Relaxed structures from a DFT study of Ni on Ge's site at the perfect screw dislocation in Ge (Fd-3m)

They can include metastable forms and reference structures, such as a clean host or a free molecule. Learned potentials proposed many of the starting structures, and made any amorphous part.

The defect in the dipole's cell (Ge575Ni), relaxed in r2SCAN:
576
Lattice="21.2816 -19.7002 2.0054 20.7081 19.7002 -2.014 0 0 16.0607" pbc="T T T"
Ge 30.178 10.26 -1.013
Ge 27.843 9.495 -0.79
Ge 13.869 6.906 -0.655
Ge 13.871 9.365 -0.72
Ge 25.536 6.209 -0.588
Ge 16.189 10.208 -0.583
Ge 23.181 10.277 -0.575
Ge 25.489 13.59 -0.614
Ge 18.562 6.137 -0.487
Ge 20.877 6.98 -0.482
Ge 20.861 9.44 -0.527
Ge 16.183 12.669 -0.549
Ge 23.17 12.741 -0.52
Ge 18.499 13.507 -0.475
Ge 18.6 3.68 -0.336
Ge 18.47 15.966 -0.338
Ge 20.778 16.819 -0.316
Ge 20.709 19.275 -0.057
Ge 21.087 -0.405 0.038
Ge 16.464 0.383 -0.019
Ge 23.434 0.441 0.039
Ge 40.799 0.401 0.002
Ge 14.203 -0.47 0.058
Ge 27.737 -0.205 0.071
Ge 5.835 0.47 0.085
Ge 30.023 0.58 0.182
Ge 25.752 -3.65 0.448
Ge 14.123 -2.934 0.38
Ge 5.714 2.919 0.376
Ge 36.067 3.628 0.39
Ge 33.749 2.764 0.508
Ge 28.024 -2.699 0.627
Ge 8.048 3.669 0.633
Ge 11.832 -6.29 0.746
Ge 11.843 -3.871 0.67
Ge 8.046 6.149 0.739
Ge 30.451 -6.959 0.884
Ge 31.359 6.978 0.859
Ge 31.364 9.438 0.941
Ge 30.458 -9.431 0.961
Ge 10.357 9.425 1.018
Ge 9.477 -6.981 1.078
Ge 10.36 6.955 1.097
Ge 32.765 -6.154 1.236
Ge 28.982 3.881 1.242
Ge 29.006 6.295 1.182
Ge 12.693 10.199 1.24
Ge 32.752 -3.671 1.342
Ge 26.681 10.289 1.273
Ge 26.676 12.759 1.34
Ge 7.066 -2.775 1.436
Ge 26.776 2.741 1.423
Ge 12.76 2.802 1.41
Ge 15.055 6.109 1.401
Ge 24.371 6.993 1.44
Ge 17.363 9.402 1.441
Ge 24.359 9.459 1.415
Ge 15.006 13.488 1.446
Ge 22.052 6.158 1.53
Ge 17.376 6.943 1.492
Ge 19.681 10.242 1.48
Ge 19.668 12.701 1.526
Ge 21.983 13.541 1.512
Ge 4.75 -3.641 1.558
Ge 35.089 -2.93 1.588
Ge 15.079 3.647 1.555
Ge 10.763 -0.565 1.68
Ge 19.782 2.857 1.705
Ge 22.092 3.698 1.671
Ge 21.948 16 1.659
Ge 34.94 -0.483 1.88
Ge 17.565 -0.451 2.047
Ge 2.285 0.437 1.986
Ge 12.981 0.374 1.972
Ge 19.873 0.404 1.999
Ge 37.272 0.374 1.986
Ge 6.976 -0.34 2.115
Ge 24.769 -0.327 2.089
Ni 26.92 0.521 2.093
Ge 20.034 -16.843 2.271
Ge 22.341 -15.988 2.296
Ge 22.271 -3.675 2.323
Ge 17.607 -2.907 2.288
Ge 37.244 2.823 2.349
Ge 22.317 -13.529 2.435
Ge 19.968 -6.99 2.447
Ge 15.297 -3.75 2.389
Ge 24.582 -2.798 2.395
Ge 4.542 3.738 2.389
Ge 17.656 -12.762 2.473
Ge 24.633 -12.689 2.515
Ge 17.651 -10.298 2.528
Ge 19.971 -9.453 2.488
Ge 15.307 -6.207 2.526
Ge 22.287 -6.141 2.464
Ge 15.333 -13.603 2.561
Ge 24.631 -10.228 2.552
Ge 26.949 -6.928 2.638
Ge 10.63 -2.891 2.616
Ge 32.513 3.619 2.638
Ge 12.99 -9.491 2.73
Ge 26.948 -9.387 2.698
Ge 12.993 -7.041 2.74
Ge 29.286 -3.643 2.718
Ge 29.279 -6.123 2.829
Ge 29.852 0.586 2.812
Ge 9.203 3.008 2.768
Ge 32.53 6.095 2.788
Ge 30.176 10.261 3.007
Ge 9.106 0.597 3.051
Ge 33.972 -7.046 3.238
Ge 8.301 -6.129 3.158
Ge 30.146 2.979 3.171
Ge 11.55 6.118 3.176
Ge 8.317 -3.654 3.281
Ge 11.556 3.646 3.319
Ge 27.854 7.004 3.261
Ge 13.863 9.402 3.3
Ge 27.846 9.47 3.257
Ge 31.587 -2.873 3.37
Ge 25.559 6.114 3.407
Ge 13.874 6.936 3.366
Ge 16.189 10.217 3.431
Ge 23.176 10.268 3.434
Ge 25.484 13.576 3.388
Ge 25.601 3.606 3.493
Ge 18.553 6.13 3.523
Ge 20.871 6.97 3.525
Ge 20.857 9.431 3.483
Ge 16.176 12.676 3.464
Ge 23.167 12.731 3.49
Ge 18.493 13.516 3.54
Ge 36.27 -3.753 3.588
Ge 3.543 -2.839 3.627
Ge 16.274 2.82 3.622
Ge 38.579 -2.912 3.69
Ge 23.266 2.863 3.694
Ge 18.588 3.67 3.668
Ge 18.464 15.976 3.679
Ge 20.772 16.824 3.702
Ge 27.708 -0.556 3.93
Ge 38.516 -0.454 3.931
Ge 3.378 -0.394 3.983
Ge 21.065 -0.433 4.015
Ge 16.328 0.374 3.997
Ge 23.374 0.41 3.978
Ge 33.849 0.369 3.994
Ge 40.822 0.399 3.986
Ge 20.687 19.278 3.982
Ge 14.004 -0.486 4.106
Ge 5.637 0.457 4.067
Ge 23.518 -16.81 4.276
Ge 18.853 -16.032 4.313
Ge 18.772 -3.733 4.313
Ge 21.081 -2.883 4.294
Ge 31.578 -0.533 4.282
Ge 18.793 -6.191 4.447
Ge 14.119 -2.935 4.393
Ge 5.713 2.921 4.393
Ge 36.047 3.64 4.417
Ge 18.827 -13.571 4.459
Ge 25.806 -13.505 4.526
Ge 21.144 -12.726 4.453
Ge 21.137 -10.265 4.499
Ge 23.456 -9.427 4.545
Ge 16.477 -7.031 4.521
Ge 23.447 -6.966 4.499
Ge 25.746 -3.677 4.453
Ge 14.153 -12.796 4.616
Ge 16.477 -9.492 4.552
Ge 25.767 -6.138 4.608
Ge 11.784 -3.686 4.646
Ge 33.72 2.799 4.556
Ge 28.128 -12.69 4.703
Ge 14.16 -10.337 4.687
Ge 28.127 -10.233 4.721
Ge 11.784 -6.166 4.747
Ge 28.085 -2.881 4.652
Ge 7.993 3.858 4.69
Ge 8.002 6.278 4.771
Ge 30.459 -6.981 4.907
Ge 31.352 6.943 4.868
Ge 30.455 -9.444 4.974
Ge 10.362 9.431 5.037
Ge 31.355 9.412 4.951
Ge 9.468 -6.97 5.104
Ge 10.356 6.97 5.107
Ge 32.812 -6.287 5.232
Ge 29.04 6.133 5.225
Ge 32.818 -3.864 5.301
Ge 29.035 3.649 5.324
Ge 12.692 10.215 5.285
Ge 26.663 10.306 5.283
Ge 7.074 -2.817 5.418
Ge 15.052 6.094 5.413
Ge 24.372 6.959 5.428
Ge 24.358 9.436 5.41
Ge 26.659 12.765 5.356
Ge 12.769 2.765 5.457
Ge 22.047 6.156 5.536
Ge 17.374 6.937 5.506
Ge 17.362 9.4 5.454
Ge 19.683 10.24 5.491
Ge 19.67 12.702 5.535
Ge 15.01 13.488 5.469
Ge 21.988 13.546 5.522
Ge 4.755 -3.663 5.56
Ge 35.096 -2.936 5.597
Ge 26.713 2.871 5.575
Ge 15.087 3.626 5.572
Ge 9.075 0.55 5.695
Ge 19.771 2.852 5.708
Ge 22.081 3.697 5.676
Ge 21.957 16.008 5.669
Ge 35.123 -0.471 5.896
Ge 17.567 -0.456 6.002
Ge 6.857 -0.388 5.981
Ge 19.861 0.399 5.967
Ge 26.813 0.431 5.975
Ge 37.397 0.374 5.987
Ge 24.492 -0.397 6.055
Ge 12.863 0.329 6.133
Ge 2.281 0.434 6.053
Ge 20.039 -16.847 6.28
Ge 22.346 -15.998 6.306
Ge 22.252 -3.696 6.34
Ge 17.596 -2.91 6.292
Ge 37.262 2.819 6.349
Ge 22.322 -13.538 6.448
Ge 15.289 -3.759 6.406
Ge 24.564 -2.847 6.4
Ge 4.539 3.737 6.402
Ge 17.649 -12.76 6.491
Ge 24.638 -12.698 6.531
Ge 17.646 -10.299 6.546
Ge 19.965 -9.458 6.507
Ge 19.958 -6.999 6.467
Ge 15.303 -6.218 6.532
Ge 22.273 -6.155 6.481
Ge 15.328 -13.599 6.588
Ge 24.629 -10.24 6.569
Ge 9.205 2.874 6.636
Ge 12.977 -9.499 6.714
Ge 26.955 -9.431 6.709
Ge 12.981 -7.037 6.703
Ge 26.947 -6.969 6.654
Ge 32.496 3.637 6.697
Ge 29.282 -3.713 6.756
Ge 10.631 -3.019 6.779
Ge 32.519 6.112 6.818
Ge 29.275 -6.17 6.861
Ge 31.678 -0.615 6.948
Ge 30.173 10.25 7.016
Ge 10.734 -0.61 7.067
Ge 8.28 -6.129 7.182
Ge 31.625 -3.027 7.239
Ge 11.529 6.115 7.187
Ge 27.837 7.022 7.229
Ge 27.84 9.474 7.242
Ge 33.97 -7.028 7.302
Ge 8.278 -3.658 7.328
Ge 11.516 3.639 7.305
Ge 13.87 9.366 7.31
Ge 30.187 2.87 7.363
Ge 25.528 6.176 7.445
Ge 13.87 6.906 7.375
Ge 16.188 10.208 7.447
Ge 23.184 10.266 7.438
Ge 25.489 13.587 7.413
Ge 18.562 6.135 7.536
Ge 20.879 6.976 7.539
Ge 20.862 9.436 7.496
Ge 16.181 12.67 7.481
Ge 23.171 12.734 7.499
Ge 36.271 -3.755 7.599
Ge 3.563 -2.842 7.633
Ge 16.291 2.826 7.645
Ge 25.541 3.715 7.576
Ge 18.498 13.508 7.554
Ge 38.575 -2.909 7.715
Ge 23.232 2.884 7.714
Ge 18.599 3.677 7.684
Ge 18.469 15.968 7.691
Ge 20.777 16.82 7.713
Ge 33.82 0.322 7.87
Ge 38.506 -0.455 7.984
Ge 3.515 -0.393 8.005
Ge 20.978 -0.426 8.032
Ge 16.466 0.381 7.999
Ge 23.27 0.431 7.998
Ge 40.794 0.402 8.021
Ge 20.704 19.277 7.967
Ge 14.205 -0.471 8.081
Ge 27.844 -0.41 8.088
Ge 5.835 0.471 8.116
Ge 23.512 -16.808 8.301
Ge 18.861 -16.025 8.322
Ge 18.759 -3.728 8.325
Ge 21.066 -2.88 8.306
Ge 30.05 0.551 8.336
Ge 14.121 -2.936 8.408
Ge 5.714 2.919 8.407
Ge 36.065 3.623 8.42
Ge 18.833 -13.568 8.47
Ge 21.148 -12.724 8.463
Ge 21.139 -10.266 8.512
Ge 16.465 -7.031 8.538
Ge 23.448 -6.967 8.513
Ge 18.78 -6.188 8.462
Ge 25.747 -3.674 8.469
Ge 33.749 2.759 8.54
Ge 25.808 -13.506 8.551
Ge 14.143 -12.777 8.637
Ge 16.471 -9.491 8.569
Ge 23.456 -9.426 8.559
Ge 25.768 -6.134 8.614
Ge 28.066 -2.834 8.636
Ge 14.144 -10.308 8.702
Ge 11.841 -3.875 8.699
Ge 8.049 3.669 8.666
Ge 28.122 -12.671 8.772
Ge 28.125 -10.219 8.771
Ge 11.829 -6.295 8.775
Ge 8.047 6.148 8.772
Ge 30.465 -6.987 8.933
Ge 31.35 6.972 8.896
Ge 30.463 -9.449 9.001
Ge 31.359 9.433 8.973
Ge 9.474 -6.989 9.108
Ge 10.36 6.956 9.136
Ge 10.357 9.426 9.063
Ge 28.996 6.279 9.228
Ge 32.777 -6.172 9.266
Ge 28.986 3.859 9.308
Ge 12.696 10.195 9.275
Ge 26.679 10.29 9.3
Ge 32.778 -3.693 9.365
Ge 12.763 2.801 9.442
Ge 15.058 6.108 9.431
Ge 24.353 9.469 9.435
Ge 26.677 12.759 9.367
Ge 7.066 -2.776 9.465
Ge 17.38 6.94 9.521
Ge 24.36 7.01 9.46
Ge 17.365 9.401 9.469
Ge 19.684 10.24 9.507
Ge 15.009 13.485 9.48
Ge 21.984 13.538 9.536
Ge 4.749 -3.643 9.587
Ge 35.107 -2.936 9.617
Ge 26.709 2.917 9.594
Ge 15.084 3.646 9.586
Ge 22.045 6.167 9.56
Ge 19.668 12.7 9.553
Ge 10.77 -0.565 9.712
Ge 19.765 2.857 9.734
Ge 22.07 3.708 9.704
Ge 21.948 15.998 9.686
Ge 34.978 -0.487 9.893
Ge 2.281 0.438 10.014
Ge 12.991 0.373 10.003
Ge 19.839 0.405 10.03
Ge 37.296 0.376 10.005
Ge 26.629 0.46 9.983
Ge 17.544 -0.453 10.078
Ge 24.376 -0.4 10.059
Ge 6.976 -0.341 10.145
Ge 20.033 -16.842 10.297
Ge 22.34 -15.987 10.324
Ge 17.6 -2.91 10.319
Ge 15.292 -3.753 10.419
Ge 22.237 -3.7 10.352
Ge 24.542 -2.846 10.405
Ge 37.254 2.825 10.374
Ge 4.541 3.74 10.419
Ge 22.317 -13.528 10.464
Ge 17.653 -12.766 10.504
Ge 24.633 -12.688 10.545
Ge 19.964 -9.462 10.519
Ge 19.955 -7.002 10.478
Ge 22.269 -6.158 10.492
Ge 15.331 -13.608 10.591
Ge 17.646 -10.304 10.559
Ge 24.631 -10.227 10.583
Ge 15.302 -6.211 10.556
Ge 10.632 -2.891 10.646
Ge 26.948 -9.383 10.729
Ge 26.952 -6.925 10.671
Ge 32.547 3.647 10.675
Ge 12.986 -9.495 10.761
Ge 12.99 -7.044 10.77
Ge 29.308 -3.654 10.759
Ge 9.206 3.006 10.799
Ge 32.546 6.116 10.822
Ge 29.289 -6.127 10.868
Ge 30.098 0.607 10.965
Ge 30.178 10.271 11.038
Ge 9.109 0.596 11.081
Ge 8.302 -6.128 11.187
Ge 30.198 3.018 11.232
Ge 11.553 6.115 11.209
Ge 33.976 -7.051 11.274
Ge 8.319 -3.653 11.31
Ge 27.846 7.028 11.297
Ge 13.866 9.401 11.335
Ge 27.847 9.486 11.288
Ge 31.622 -2.894 11.39
Ge 11.559 3.643 11.353
Ge 13.878 6.934 11.399
Ge 25.484 13.579 11.416
Ge 25.523 6.211 11.466
Ge 20.857 9.434 11.514
Ge 16.193 10.214 11.463
Ge 23.175 10.276 11.462
Ge 16.178 12.674 11.498
Ge 23.166 12.736 11.518
Ge 36.274 -3.757 11.624
Ge 25.537 3.759 11.581
Ge 18.554 6.13 11.556
Ge 20.87 6.974 11.56
Ge 18.495 13.514 11.572
Ge 38.582 -2.912 11.724
Ge 3.543 -2.838 11.656
Ge 16.276 2.819 11.657
Ge 23.24 2.896 11.734
Ge 18.589 3.67 11.707
Ge 18.464 15.975 11.713
Ge 20.773 16.82 11.734
Ge 27.98 -0.333 11.923
Ge 38.525 -0.454 11.961
Ge 3.374 -0.394 12.011
Ge 16.337 0.375 12.043
Ge 23.282 0.444 12.044
Ge 33.971 0.377 12.028
Ge 40.828 0.4 12.017
Ge 20.686 19.276 12.016
Ge 14.011 -0.485 12.144
Ge 21.007 -0.419 12.068
Ge 5.635 0.458 12.095
Ge 23.517 -16.808 12.305
Ge 18.86 -16.028 12.342
Ge 18.771 -3.729 12.345
Ge 21.076 -2.874 12.327
Ge 31.759 -0.567 12.309
Ge 14.122 -2.934 12.426
Ge 5.712 2.921 12.422
Ge 36.071 3.65 12.447
Ge 18.832 -13.567 12.489
Ge 21.149 -12.72 12.483
Ge 21.141 -10.259 12.529
Ge 23.454 -6.952 12.526
Ge 18.793 -6.187 12.478
Ge 25.743 -3.635 12.48
Ge 25.806 -13.503 12.556
Ge 14.166 -12.783 12.648
Ge 16.481 -9.486 12.583
Ge 23.46 -9.416 12.575
Ge 16.478 -7.026 12.551
Ge 25.772 -6.104 12.63
Ge 28.056 -2.764 12.598
Ge 33.755 2.807 12.582
Ge 28.128 -12.686 12.735
Ge 14.166 -10.328 12.718
Ge 11.787 -3.683 12.677
Ge 7.993 3.858 12.719
Ge 28.127 -10.228 12.753
Ge 11.786 -6.162 12.778
Ge 8.002 6.278 12.8
Ge 31.359 6.961 12.897
Ge 30.449 -9.429 13.017
Ge 30.452 -6.957 12.955
Ge 31.361 9.427 12.981
Ge 9.47 -6.963 13.135
Ge 10.356 6.971 13.137
Ge 10.362 9.435 13.067
Ge 32.814 -6.291 13.269
Ge 32.816 -3.872 13.345
Ge 29.044 6.164 13.251
Ge 12.692 10.217 13.319
Ge 26.661 10.322 13.314
Ge 7.076 -2.816 13.447
Ge 29.041 3.688 13.353
Ge 15.055 6.092 13.446
Ge 26.659 12.776 13.387
Ge 12.771 2.763 13.49
Ge 17.376 6.936 13.54
Ge 24.354 7.017 13.483
Ge 17.365 9.399 13.486
Ge 24.348 9.474 13.455
Ge 19.685 10.24 13.524
Ge 15.01 13.488 13.503
Ge 4.756 -3.661 13.588
Ge 35.098 -2.938 13.633
Ge 26.701 2.948 13.587
Ge 15.089 3.625 13.607
Ge 22.044 6.17 13.578
Ge 19.673 12.702 13.567
Ge 21.991 13.544 13.555
Ge 9.074 0.549 13.724
Ge 22.078 3.711 13.726
Ge 21.959 16.006 13.701
Ge 19.773 2.858 13.752
Ge 35.173 -0.475 13.95
Ge 26.811 0.511 13.919
Ge 6.856 -0.388 14.01
Ge 19.879 0.407 14.048
Ge 37.433 0.377 14.034
Ge 17.58 -0.45 14.062
Ge 24.513 -0.37 14.055
Ge 2.281 0.434 14.084
Ge 12.864 0.329 14.168
Ge 20.042 -16.845 14.311
Ge 22.349 -15.994 14.337
Ge 17.603 -2.905 14.329
Ge 15.294 -3.753 14.44
Ge 22.259 -3.681 14.371
Ge 24.569 -2.82 14.433
Ge 37.273 2.822 14.384
Ge 4.539 3.738 14.432
Ge 22.325 -13.533 14.478
Ge 17.66 -12.752 14.522
Ge 19.971 -9.449 14.537
Ge 19.965 -6.989 14.496
Ge 22.281 -6.142 14.51
Ge 15.342 -13.589 14.618
Ge 24.641 -12.69 14.561
Ge 17.654 -10.291 14.576
Ge 24.632 -10.229 14.598
Ge 15.309 -6.211 14.564
Ge 12.983 -9.489 14.744
Ge 26.958 -9.413 14.737
Ge 12.985 -7.029 14.734
Ge 26.948 -6.943 14.677
Ge 9.204 2.874 14.665
Ge 32.525 3.655 14.709
Ge 29.235 -3.584 14.762
Ge 10.632 -3.017 14.81
Ge 32.534 6.126 14.841
Ge 29.252 -6.084 14.888
Ge 31.708 -0.604 14.932
Ge 10.733 -0.609 15.097
Ge 8.281 -6.123 15.213
Ge 11.53 6.111 15.214
Ge 33.968 -7.024 15.341
Ge 31.608 -3.004 15.266
Ge 11.515 3.637 15.334
Ge 27.842 7.049 15.256
Ge 8.28 -3.654 15.359
Ge 30.221 2.916 15.374
Ge 36.266 -3.755 15.637
Ge 25.564 3.76 15.611
Ge 38.573 -2.91 15.75
Ge 3.565 -2.842 15.663
Ge 16.294 2.828 15.681
Ge 23.269 2.886 15.742
Ge 33.83 0.333 15.897
Ge 38.512 -0.457 16.035
Ge 3.515 -0.393 16.036
Ge 23.512 -16.808 16.332
Ge 21.091 -2.863 16.345
Ge 18.869 -16.021 16.355
Ge 18.778 -3.714 16.358
Ge 18.839 -13.563 16.502
Ge 21.153 -12.719 16.494
Ge 21.145 -10.259 16.542
Ge 23.456 -6.954 16.542
Ge 18.794 -6.176 16.493
Ge 25.809 -13.503 16.58
Ge 16.48 -9.481 16.599
Ge 23.462 -9.416 16.589
Ge 16.476 -7.02 16.569
Ge 25.775 -6.118 16.644
Ge 14.155 -12.764 16.665
Ge 14.153 -10.296 16.731
Ge 28.122 -12.667 16.799
Ge 28.124 -10.212 16.796
